{"compound": "bixbyite Sc2O3", "system": "interstitial Mg", "method": "hybrid DFT (HSE06)", "remark": "a lower state may be missing; the carriers may be the host's own; a further charge may be stable; this method missed its lab check", "highest stable charge [e]": 2, "lowest stable charge [e]": 0.00}
{"compound": "zinc-blende AlAs", "space_group": "F-43m", "system": "interstitial Na", "method": "DD-RSH-CAM", "remark": "a lower state may be missing; this method missed its lab check", "highest stable charge [e]": 1, "lowest stable charge [e]": 0.00}
{"compound": "wurtzite GaN", "system": "interstitial Cr", "method": "hybrid DFT (HSE06)", "remark": "a lower state may be missing; a further charge may be stable; this method missed its lab check", "highest stable charge [e]": 3, "lowest stable charge [e]": 0.00}
{"compound": "α-GeSe", "space_group": "Pnma", "system": "Ti on Ge's site", "method": "DD-RSH-CAM", "remark": "this method missed its lab check", "highest stable charge [e]": 1, "lowest stable charge [e]": 0.00}
{"compound": "diamond-cubic Ge", "space_group": "Fd-3m", "system": "substitutional W", "method": "hybrid DFT (HSE06)", "remark": "a charge may not be stable; a further charge may be stable; this method missed its lab check", "highest stable charge [e]": 0.00, "lowest stable charge [e]": -1}
{"compound": "alpha-Ga2O3", "space_group": "R-3c", "system": "substitutional C on the O site", "method": "DD-RSH-CAM", "remark": "a further charge may be stable", "highest stable charge [e]": 4, "lowest stable charge [e]": -2}
{"compound": "B3 AlSb", "system": "interstitial H", "method": "r2SCAN+rVV10 with HSE06 band edges", "highest stable charge [e]": 1, "lowest stable charge [e]": -1}
{"compound": "Te-site Al in free-standing 2H-MoTe2 single layer", "method": "dielectric-dependent range-separated hybrid r2SCAN", "highest stable charge [e]": 1, "lowest stable charge [e]": -1}
{"compound": "3R-MoS2", "space_group": "R3m", "system": "Sb on S's site, on the 3a site with 3 Mo neighbours at a mean 2.40 Å", "method": "r2SCAN+rVV10 with HSE06 band edges", "remark": "this method missed its lab check", "highest stable charge [e]": 0.00, "lowest stable charge [e]": -1}
{"compound": "diamond (C)", "system": "interstitial Au", "method": "r2SCAN with HSE06 band edges", "remark": "a lower state may be missing; a further charge may be stable; the guest may have taken a host atom's site", "highest stable charge [e]": 2, "lowest stable charge [e]": -1}
{"compound": "Si2CN4", "space_group": "Aea2", "system": "substitutional Cl on the N site, Wyckoff 8b site, 1-fold coordinated by C, mean neighbour distance 1.21 Å", "method": "hybrid DFT (HSE06)", "remark": "a further charge may be stable", "highest stable charge [e]": 2, "lowest stable charge [e]": 0.00}
{"compound": "B4 ZnO", "system": "substitutional N on the O site", "method": "DD-RSH-CAM", "remark": "this method missed its lab check", "highest stable charge [e]": 1, "lowest stable charge [e]": -1}
{"compound": "zinc-blende GeSi", "space_group": "F-43m", "system": "La on Ge's site", "method": "r2SCAN with HSE06 band edges", "remark": "this method missed its lab check", "highest stable charge [e]": 1, "lowest stable charge [e]": -1}
{"compound": "monoclinic As2Se3", "space_group": "P2_1/c", "system": "substitutional C on the Se site, occupying 4e with 2 As neighbours at an average 2.41 Å", "method": "hybrid DFT (HSE06)", "remark": "a further charge may be stable; a lower state may be missing", "highest stable charge [e]": 0.00, "lowest stable charge [e]": -2}
{"compound": "ZnInGaO4 (zinc indium gallium oxide)", "space_group": "R3m", "system": "interstitial Na", "method": "DD-RSH-CAM", "remark": "a lower state may be missing; this method missed its lab check", "highest stable charge [e]": 1, "lowest stable charge [e]": 0.00}
{"compound": "2H-MoSe2", "space_group": "P63/mmc", "system": "P on Se's site", "method": "DD-RSH-CAM", "remark": "this method missed its lab check", "highest stable charge [e]": 0.00, "lowest stable charge [e]": -1}
{"compound": "4H-SiC", "system": "substitutional Ba on the Si site, lattice site of multiplicity 2 and Wyckoff letter a, bonded to 4 C, bond lengths averaging 1.88 Å", "method": "hybrid DFT (HSE06)", "highest stable charge [e]": 2, "lowest stable charge [e]": -2}
{"compound": "monoclinic ZrO2", "space_group": "P2_1/c", "system": "substitutional Li on the Zr site", "method": "DD-RSH-CAM", "remark": "a further charge may be stable", "highest stable charge [e]": 1, "lowest stable charge [e]": -3}
{"compound": "rock-salt MgO", "system": "substitutional Pt on the Mg site", "method": "r2SCAN with HSE06 band edges", "highest stable charge [e]": 2, "lowest stable charge [e]": -2}
{"compound": "zinc-blende AlP", "space_group": "F-43m", "system": "interstitial Ti", "method": "r2SCAN with HSE06 band edges", "remark": "a lower state may be missing; a charge may not be stable; a further charge may be stable", "highest stable charge [e]": 4}
{"compound": "ordered Hf0.5Zr0.5O2", "space_group": "P-1", "system": "substitutional Au on the Zr site, atomically ordered alloy", "method": "r2SCAN with HSE06 band edges", "highest stable charge [e]": 1, "lowest stable charge [e]": -3}
{"compound": "tungstenite (WS2)", "space_group": "P6_3/mmc", "system": "substitutional Pb on the W site", "method": "r2SCAN+rVV10 with HSE06 band edges", "remark": "a lower state may be missing", "highest stable charge [e]": 0.00}
{"compound": "rhombohedral Sb2Te3", "space_group": "R-3m", "system": "Si on Te's site, on the 3a site with 6 Sb neighbours at a mean 3.17 Å", "method": "r2SCAN+rVV10 with HSE06 band edges", "remark": "a further charge may be stable; this method missed its lab check", "highest stable charge [e]": 0.00, "lowest stable charge [e]": -2}
{"compound": "tetragonal TiBaO3", "space_group": "P4mm", "system": "substitutional Hf on the Ba site", "method": "r2SCAN with HSE06 band edges", "remark": "the perfect host is probably unstable at 0 K; a further charge may be stable", "highest stable charge [e]": 2, "lowest stable charge [e]": 0.00}